Calculated properties

- Mg2S2SeZn (space group Cm, No. 8): DFT-LDA Mg-site bond length averaged over the 4 nearest neighbours 2.461 Å
- MgO2Sn (space group P2_1/m, No. 11): rev-vdW-DF2 Mg-site bond length averaged over the 4 nearest neighbours 2.007 Å